DFT results

Within r2SCAN meta-GGA, Mn3CoRu9 [P1] is found to have an energy of the cheapest swap of two unlike atoms of -0.17 eV.
monoclinic SbTeSe4 [P2] was studied in r2SCAN+rVV10, where its volume equals 28.5 Å³/atom.